First-principles data

At the GLLB-SC level, monoclinic ordered Mg0.5Cd0.25Hg0.25Te (Cm) shows a hole mass (harmonic mean over directions) of 0.312 m_e.

At the r2SCAN+rVV10 level, monoclinic SbAlP2 (Cm) shows a hole mass (harmonic mean over directions) of 0.799 m_e.

According to DFT-LDA, orthorhombic Sn2F3I (Cmcm) (+0.5% uniaxial strain along [100]) has a hole mass (harmonic mean over directions) of 0.555 m_e, an energy relative to the unstrained cell of 0.131 meV/atom and a uniaxial stress, positive in tension of 0.401 GPa.

At the GGA-PBEsol level, orthorhombic gallium scandium antimonide (Ga3Sc2Sb5) (Imm2) (on the lattice of Ga3Al2Sb5) shows a hole mass (harmonic mean over directions) of 0.485 m_e.

At the GGA-PBEsol level, tetragonal ordered CaZr0.5Ti0.5O3 (P4/mmm) (remark: doubtful) shows a hole mass (harmonic mean over directions) of 1.257 m_e.

According to GGA-PBEsol, monoclinic NaOH (+2% biaxial strain in the (001) plane) (remark: doubtful) has a hole mass (harmonic mean over directions) of 1.300 m_e.

At the PBE+D3(BJ) level, orthorhombic tin zinc oxide (Sn5ZnO6) (Pmm2) (+2% uniaxial strain along [010], other dimensions held) shows a hole mass (harmonic mean over directions) of 1.020 m_e, an energy relative to the unstrained cell of 1.662 meV/atom and a uniaxial stress, positive in tension of 1.697 GPa.

According to GGA-PBE, orthorhombic SnPbSeTe (Pmn21) (at 1.5 GPa) has a hole mass (harmonic mean over directions) of 0.219 m_e.

At the GFN1-xTB (tight binding) level, 3R-MoSSe (R3m) (+2% uniaxial strain along [11-20]) shows a hole mass (harmonic mean over directions) of 1.120 m_e, an energy relative to the unstrained cell of 2.884 meV/atom and a uniaxial stress, positive in tension of 2.421 GPa.

At the PW91 level, TiNiGe half-Heusler shows a hole mass (harmonic mean over directions) of 0.872 m_e, a shear modulus (Hill average) of 81.29 GPa, a Young's modulus (Hill average) of 205.6 GPa, an elastic constant C11 of 236.5 GPa and an elastic constant C12 of 99.77 GPa.

According to GGA-PBEsol, monoclinic tin tungsten oxide (SnWO5) (Cm) (-0.75% biaxial strain in the (001) plane) (remark: doubtful) has a hole mass (harmonic mean over directions) of 5.578 m_e.

At the PBEsol+U level, monoclinic ordered Na0.5Li0.5IrO2 (P2/m) (remark: doubtful) shows a hole mass (harmonic mean over directions) of 2.061 m_e.

At the GGA-PBE level, NaAuBr3 (C2/m) (remark: doubtful) shows a hole mass (harmonic mean over directions) of 0.330 m_e.

At the GGA-PBEsol level, rhombohedral yttrium scandium oxide (YSc3O6) (R3) shows a hole mass (harmonic mean over directions) of 1.082 m_e.

According to GGA-PBE, monoclinic GeSi2O6 (C2) (+2.4% biaxial strain in the (001) plane) (remark: doubtful) has a hole mass (harmonic mean over directions) of 3.550 m_e.

According to RPBE, trigonal indium oxide (In2O3) (P3121) (remark: doubtful) has a hole mass (harmonic mean over directions) of 2.027 m_e.

At the AM05 level, cubic CsGeI3 shows a hole mass (harmonic mean over directions) of 0.039 m_e.

At the r2SCAN+D3(BJ) level, monoclinic ordered InTe0.375Se0.375S0.25 (Pm) shows a hole mass (harmonic mean over directions) of 0.229 m_e.

At the PBE+D3(BJ) level, PbSnP2 (R3m) shows a hole mass (harmonic mean over directions) of 0.414 m_e.

According to GFN1-xTB (tight binding), rhombohedral ordered Ge0.2Si0.8C (R3m) (+3% biaxial strain in the (0001) plane) has a hole mass (harmonic mean over directions) of 0.836 m_e, an energy relative to the unstrained cell of 28.87 meV/atom and a mean in-plane stress, positive in tension of 12.76 GPa.

At the GGA-PBE level, K2TaNbO6 (P4/mmm) (remark: doubtful) shows a hole mass (harmonic mean over directions) of 1.769 m_e.

According to GGA-PBE, rhombohedral lithium zirconium tungsten oxide (Li2ZrWO6) (R3) (remark: doubtful) has a hole mass (harmonic mean over directions) of 2.213 m_e.

According to PBEsol+D3(BJ), trigonal lithium indium sulfide (LiInS2) (P3m1) has a hole mass (harmonic mean over directions) of 0.781 m_e.

At the DFT-LDA level, MgO (Fm-3m) shows a hole mass (harmonic mean over directions) of 0.858 m_e.

According to mBJ, monoclinic ordered Ga0.5Al1.5S3 (Cm) (remark: doubtful) has a hole mass (harmonic mean over directions) of 0.746 m_e.

According to r²SCAN, cubic BaZrO3 (+1.5% biaxial strain in the (001) plane) (remark: doubtful) has a hole mass (harmonic mean over directions) of 1.259 m_e.

At the GGA-PBEsol level, rhombohedral scandium aluminum oxide (ScAlO3) (R32) (-1.5% biaxial strain in the (11-20) plane) (remark: doubtful) shows a hole mass (harmonic mean over directions) of 1.205 m_e.

According to GGA-PBE, hexagonal ordered W0.75Mo0.25Te2 (P-6m2) (-2.4% uniaxial strain along [11-20]) has a hole mass (harmonic mean over directions) of 0.533 m_e.

At the GGA-PBE level, trigonal ordered Cd0.5Zn0.5Se0.5Te0.5 (P3m1) (+1.5% biaxial strain in the (11-20) plane) shows a hole mass (harmonic mean over directions) of 0.166 m_e, an energy relative to the unstrained cell of 3.028 meV/atom and a mean in-plane stress, positive in tension of 1.160 GPa.

According to GGA-PBEsol, trigonal Mg2Cd4S3Se3 (P3m1) (at 6 GPa) has a hole mass (harmonic mean over directions) of 0.384 m_e.

At the r²SCAN level, orthorhombic cesium zinc bromide (Cs2ZnBr4) (Pnma) (+0.5% uniaxial strain along [010]) shows a hole mass (harmonic mean over directions) of 1.130 m_e.

At the r2SCAN+D3(BJ) level, orthorhombic sodium oxide (NaO) (Immm) (-3.6% biaxial strain in the (010) plane) shows a hole mass (harmonic mean over directions) of 2.598 m_e, an energy relative to the unstrained cell of 12.11 meV/atom and a mean in-plane stress, positive in tension of -4.306 GPa.